[PBEsol] Ga2AlPAs2 (I-4m2), -3.6% biaxial strain parallel to (100): calculated lowest direct bandgap = 0.820 eV
[MS2] NbTiSi4 (Amm2), cell parameters taken from HfTiSi4: electronic density of states near the Fermi level (within about 0.2 eV) = 0.429 states/eV per atom
[r2SCAN] In6GaSbAs6 (R3m): cell volume per atom = 28.6 Å³ per atom
[Stillinger-Weber (force field)] Hg2SSe (Pmn2_1): cell volume per atom = 26.6 Å³ per atom